Calculated properties

| Crystal | Symmetry | System | Functional | Remark | Result |
|---|---|---|---|---|---|
| amorphous Si<sub>3</sub>N<sub>4</sub> bearing NH<sub>2</sub> and NH, reconstructed and then loaded with 3.4 HF per square nanometre | - | recoil ejection of SiF(NH2) from the surface, individual trajectory after a 14.58 eV surface-normal kick toward the vacuum on SiF(NH<sub>2</sub>) as a whole, linked to the slab by 2 Si–N bonds, its Si located 2.02 Å below the uppermost atom, 1.16 nm² cell at 0 K | r2SCAN molecular dynamics | a learned potential made the glass | maximum restoring force on SiF(NH<sub>2</sub>) 8.31 eV/Å; vertical displacement of SiF(NH<sub>2</sub>) at maximum force 0.920 Å; angle of departure from the surface normal as the recoiling SiF(NH<sub>2</sub>) comes clear 19 deg; in-plane centre-of-mass kinetic energy of the SiF(NH<sub>2</sub>) group as it comes free 0.07 eV; rotation-vibration kinetic energy of the SiF(NH<sub>2</sub>) fragment as it breaks free of the surface 0.84 eV; substrate kinetic energy as SiF(NH<sub>2</sub>) escapes from the surface 2.52 eV |
| 4H-silicon carbide | #186 | P–vacancy complex (P<sub>Si</sub>–V<sub>C</sub>), C k site and Si k site, total magnetization 0 μB at defect charge +1 and 1 μB at 0, relaxed to a metastable local minimum at charge +1 | HSE06 + one-dimensional multiphonon theory | the carrier changes its orbital on the way; from an extrapolated curve; other routes probably dominate; such values missed their lab check badly, and real capture can be far faster | electron capture cross section by direct multiphonon emission at room temperature for the defect in charge state +1 4.7e-17 cm²; electron capture cross section by direct multiphonon emission at 150 K for the defect in charge state +1 5.4e-17 cm²; electron capture cross section by direct multiphonon emission at 450 K for the defect in charge state +1 5.2e-17 cm²; direct multiphonon electron capture coefficient at room temperature for the defect in charge state +1 9.2e-10 cm³/s; activation energy of the electron capture cross-section near 300 K, charge state +1 0.00 eV |
| Ni(111) (clean surface) | - | O atom (in ClMoO2; bonded to Mo, and to Ni of the surface) of reacted MoO2Cl2 (split into ClMoO2 (on Ni) and Cl (on Ni)), surface coverage 1.20 nm⁻² | r2SCAN on r2SCAN+rVV10 geometries | other products may be lower | ground-state partial charge on O from Bader analysis -0.89 e; Bader charge of O with the core hole (hole charge included) -0.65 e; change in adsorbate Bader electron population from the ground state to the core-hole state (overestimates electron transfer) 0.88 |
| substitutional nitrogen impurity (N_O) in an amorphous oxide of Ga and Zn in the atomic ratio 1:1 | - | site average | DFT (r2SCAN) | a learned potential made the glass; not checked against measurements, and a related check on crystals missed | charge-state transition level (+1/−1) referenced to the VBM 0.55 eV |
| a-Ga-Zn-O (cation ratio Ga:Zn = 1:5) | - | Zn atom (bonded to 4 O; 3.91 Å from the defect) at an O vacancy with one H 2.3 Å away (charge -1; as H on metal; the missing O was bonded to 1 Ga and 3 Zn; the metals nearest to the vacant site are Zn at 1.3 Å, Ga at 1.5 Å, Zn at 2.0 Å, Zn at 2.4 Å and Zn at 3.5 Å) | HSE06 on r2SCAN geometries | such values missed their lab check; a learned potential made the glass; metals trap two of the electrons, and in HSE06 such forms are almost never as stable as charge +1 | ⁶⁷Zn NMR quadrupolar coupling parameter C_Q -15.0 MHz |
| bare Ta(110) | - | reaction MoF6 → MoF5* + F* (dissociative adsorption), 1.23 nm² cell | r2SCAN+rVV10 | the path was followed in a higher electronic state | ZPE shift of the initial-state adsorption energy (before reaction) -0.03 eV |
| zircon-type ZrSiO<sub>4</sub> | - | vanadium-on-Zr substitution | hybrid DFT (HSE06) | this method missed its lab check on levels | emission FWHM at room temperature for electron capture in charge state 0 0.77 eV |
| zinc-blende gallium arsenide | - | B–vacancy complex (B<sub>Ga</sub>–V<sub>Ga</sub>), charge -2, spin 1/2, about Cs symmetry, nucleus: Ga with 4 As at 2.45 to 2.49 Å, 6.1 Å from the atom with the most spin, mean of 2 alike | PBEsol on HSE06 geometries | - | spin-up minus spin-down electron count in the atom's Voronoi cell 0.018 electrons |
| [Ce(C<sub>2</sub>H<sub>3</sub>O<sub>2</sub>)<sub>2</sub>(H<sub>2</sub>O)<sub>6</sub>]²⁺ in aqueous solution | - | bicapped square antiprismatic, singlet, ligand bound by 4 carboxyl O; ligand, in any protonation state: acetate | ωB97M-V/SMD//B3LYP-D4 with no outer waters | - | HOMO eigenvalue -11.106 eV; lowest unoccupied molecular orbital (LUMO) energy (state may be diffuse) -2.543 eV; ΔE<sub>solv</sub> (continuum model) -837.0 kJ/mol; dipole moment about the center of mass 4.46 D |
| substitutional Mn_Al at the coincidence boundary between Al<sub>3</sub>Sc (111) and Si-terminated 3C-SiC (111) | - | Γ = 1/1.16 atoms/nm², 4:13 interface supercell, twisted by 13.9°, SiC lattice strained 4.1% and 4.1% | DFT (r2SCAN) | this method missed its lab check; an idealized interface, with no sites tried inside the SiC; the conductor would break within itself first; includes a transfer of charge that parted faces wouldn't have | Rice-Wang ΔW<sub>sep</sub> per solute, solute retained on the cleaved SiC surface (< 0 embrittling) 1.13 eV; change in work of separation per unit area, solute on the SiC fracture surface 0.16 J m-2 |
| GaN(0001) with OH (θ = 0.75) and H<sub>2</sub>O (θ = 0.25) coadsorbed on separate surface Ga atoms | - | etch step *Ga + *OH + HBr(g) → *Ga-Br + H2O(g) (HBr turning OH into H2O), periodic surface cell, 1.05 nm² in area | r2SCAN+rVV10 | other bonds change too; the polar slab has an unscreened field; the saddle covers only a later part of the step; the saddle may be that of another motion; the surface is metastable, as it has a lower form | zero-point energy correction to the activation barrier, measured from the initial state of the path 0.01 eV; difference in zero-point vibrational energy between the transition state and the separated reactants 0.14 eV |
| θ-alumina | #12 | N–vacancy complex (N<sub>O</sub>–V<sub>O</sub>), charge 0, spin 1/2, on the O site with 3 Al at a mean 1.83 Å and the O site with 4 Al at a mean 1.93 Å, about Cs symmetry, nucleus: Al with 3 O at 1.75 to 1.78 Å, with the most spin | PBEsol on HSE06 geometries | this charge is never the stable one; the isotropic part lacks core polarization | isotropic ²⁷Al HFCC 581 MHz; ²⁷Al dipolar hyperfine coupling b (A<sub>∥</sub> = a<sub>iso</sub> + 2b) 30.5 MHz |
| AlN(000-1)-(2×2)-Al_ad, clean surface | - | neutral As atom on N's site, slab model with a 1.00 nm² lateral cell | r2SCAN+rVV10 | this method missed its lab check | segregation energy from the fifth atomic layer to a top-layer site that bears an adatom (negative if favourable) -3.45 eV; ΔE<sub>seg</sub>, 5th atomic layer → threefold outermost-layer site (< 0 if favourable) -2.64 eV; segregation energy, E(atomic layer 3) − E(atomic layer 5) -1.85 eV |
| WCl<sub>5</sub> adsorbate on F-modified α-cristobalite SiO<sub>2</sub>(101) (F: 4.9 nm⁻²) | - | 0.61 intact molecules per nm² | r2SCAN+rVV10 | - | deformation energy of the surface 0.04 eV; adsorbate deformation energy 0.21 eV; adsorbate-surface interaction energy E<sub>int</sub> at the adsorbed geometry -0.75 eV; nonlocal vdW term of the adsorption energy -0.38 eV; change in zero-point vibrational energy on adsorption 0.02 eV; highest harmonic wavenumber of the adsorbate 422 cm^-1 |
| tin-doped AlP (F-43m) with a dopant concentration of 3.8×10²⁰ atoms/cm³ (1.56% of the aluminum replaced) | - | neutral dopants in a periodic supercell, undoped r2SCAN lattice parameters, without SOC | TASK on r2SCAN geometries | not checked against measurements | number of free electrons per dopant atom 1 |
| Pd<sub>2</sub>Al<sub>3</sub> | #164 | isolated [2-1-10] wire in vacuum, 0.76 nm in diameter,, 12 atoms/cell, cell formula Al<sub>7</sub>Pd<sub>5</sub>, 300 K, I ∥ wire axis | PBEsol + non-self-consistent spin-orbit coupling on rescaled r2SCAN geometries | not checked against measurements; partly reconstructed from the ideal cut | ballistic conductance 3.39 G₀; ballistic conductance per unit area 0.583 ×10¹⁵ S/m²; ballistic conductance per unit area relative to bulk 1.05; bulk-normalized conductivity (CRTA, same τ as bulk) 0.622 |
| adsorbed NH<sub>3</sub> + adsorbed F → adsorbed NH<sub>2</sub> + adsorbed HF on Al-terminated NiAl(100) | - | - | rev-vdW-DF2 | this method missed its lab check; a lower minimum lies just before the saddle; a reactant or product has no intact minimum | transition-state energy relative to the separately adsorbed reactants 1.78 eV |
| gas-phase dissociative electron attachment e⁻ + NbCl5(NHMe2) → NbCl4(NHMe2) + Cl⁻ | - | - | r2SCAN-D4//ωB97X-D3(BJ) | not checked against measurements | minimum energy thermochemically required for the reaction at 0 K -0.44 eV |
| ordered Hf<sub>0.5</sub>Zr<sub>0.5</sub>O<sub>2</sub> | #7 | Ga–Si complex (Ga<sub>Hf</sub>–Si<sub>Hf</sub>), polar orthorhombic phase, Hf and Zr in alternate (001) planes, charge -1, C1 symmetry, local vibrational mode: the highest of 3, mainly a stretch of O-Si | DFT (r2SCAN) | its lab check passed, but had no case like this | ²⁸Si→³⁰Si isotope shift of the harmonic frequency for the defect's Si atom -10.5 cm^-1; harmonic isotopic shift on replacing ¹⁶O with ¹⁸O at a site 1.64 Å from the defect's Si -15.6 cm^-1 |
| EtSH adsorbed on bare amorphous HfO2 | - | 0.84 intact molecules per nm² | RPBE-D3//r2SCAN+rVV10 | not checked against measurements; one small patch, and a learned potential made the glass; at best metastable, as a reacted form is lower in r2SCAN+rVV10 | E<sub>ads</sub> (negative for stable adsorption) -1.27 eV |
| oxygen vacancy near the a-SiO<sub>2</sub>/a-InGaZnO<sub>4</sub> interface (model 2) | - | d<sub>int</sub> = 3.2 Å (in a-InGaZnO<sub>4</sub>, from interface #1) | DFT (r2SCAN) | one site in one model; one charge is only metastable; the defect moves or rebonds away from this site; a lower state of another sort isn't counted; an unsure charge correction; a lower structure may be missing; the same calculation in HSE06 missed its lab check | +2/+1 CTL referenced to the VBM of amorphous InGaZnO<sub>4</sub> 2.85 eV |
| H<sub>2</sub>O<sub>2</sub> + Zr(OH)(OSiH<sub>3</sub>)<sub>3</sub> reaction yielding Zr(OH)(OOH)(OSiH<sub>3</sub>)<sub>2</sub> + SiH<sub>3</sub>(OH) in water | - | 1 mol dm⁻³ in pure water, undissociated forms, no explicit solvent | PBE0-D3(BJ)/SMD//B3LYP-D4 | checked against only a few measurements | free energy of reaction ΔG<sub>r</sub> (T = 25 °C) 16.3 kJ/mol |
| (101) surface of anatase TiO<sub>2</sub>, initially clean, following adsorption of 7.8 HCl nm⁻² | - | removal of one surface atom as TiCl4(g), periodic surface cell, 1.16 nm² in area | RPBE//r2SCAN+rVV10 | not checked against measurements; a rebuilt layer, which a real surface needn't reach; an upper bound | energy cost of removal at the easiest site found, with any ligands abstracted from the surface 0.15 eV |
| surface step SiCl<sub>3</sub>N(C(CH<sub>3</sub>)(NCH(CH<sub>3</sub>)<sub>2</sub>))(CH(CH<sub>3</sub>)<sub>2</sub>)* → Cl* + SiCl<sub>2</sub>N(C(CH<sub>3</sub>)(NCH(CH<sub>3</sub>)<sub>2</sub>))(CH(CH<sub>3</sub>)<sub>2</sub>)* on Ni/Si-terminated NiSi (010) (cell setting b < a < c) | - | - | harmonic transition-state theory on optB88-vdW//rev-vdW-DF2 | the same calculation in rev-vdW-DF2 missed its lab check on barriers; a lower, chelated state may have been missed | base-10 logarithm of the forward reaction rate constant in s⁻¹ at 200 °C 6.0; base-10 logarithm of the forward reaction rate constant in s⁻¹ at 300 °C 7.1; base-10 logarithm of the forward reaction rate constant in s⁻¹ at 400 °C 7.9 |